First-principles data

Calculations on a Zn atom (neighbours O at 2.00, 2.02 and 2.03 Å; H at 1.64 Å; nearest metal Zn at 3.08 Å; 1.64 Å from the defect) at interstitial H (charge -1; as H on metal; nearest metals Zn at 1.6 Å, Zn at 1.8 Å, In at 2.9 Å, Zn at 3.0 Å and In at 3.3 Å) in amorphous indium gallium zinc oxide with an atomic ratio of In:Ga:Zn = 1:1:4 with HSE06 on r²SCAN geometries (remark: such values missed their lab check; a learned potential made the glass; usually not the lowest form at this charge) yield a quadrupole coupling C_Q of ⁶⁷Zn of 9.5 MHz and a field-gradient asymmetry η of 0.83.

Calculations on a Zn atom (neighbours O at 1.92, 1.95, 2.15 and 2.24 Å; H at 1.91 Å; nearest metal In at 2.76 Å; 1.9 Å from the defect) at an O vacancy holding one H (charge +1; as H on metal; the missing O was bonded to 3 In and 1 Zn; nearest metals Zn at 1.9 Å, In at 2.1 Å, In at 2.2 Å, In at 2.4 Å and In at 3.6 Å) in amorphous indium gallium zinc oxide with an atomic ratio of In:Ga:Zn = 4:1:1 with LAK on r²SCAN geometries (remark: such values missed their lab check; a learned potential made the glass) yield a quadrupole coupling C_Q of ⁶⁷Zn of 33.6 MHz and a field-gradient asymmetry η of 0.60.

With r²SCAN with semicore states, we obtain for a Zn atom (bonded to 5 O at 1.98 to 2.29 Å) in amorphous In-Ga-Zn oxide (In:Ga:Zn = 1:1:2) (defect-free, quenched sample 1) (remark: such values missed their lab check; a learned potential made the glass; the sign means little, as η is near 1) a quadrupole coupling C_Q of ⁶⁷Zn of -19.1 MHz.

With LAK on r²SCAN geometries, we obtain for a Zn atom (bonded to 4 O; 3.24 Å from the defect) at an O vacancy holding one H (charge +1; as H on metal; the missing O was bonded to 1 In, 1 Ga and 1 Zn; nearest metals Ga at 1.5 Å, Zn at 2.4 Å, In at 3.3 Å, Zn at 3.4 Å and Zn at 3.4 Å) in low-density a-InGaZnO4 model with ρ = 5.24 g·cm⁻³ (remark: such values missed their lab check; a learned potential made the glass) a quadrupole coupling C_Q of ⁶⁷Zn of 28.4 MHz.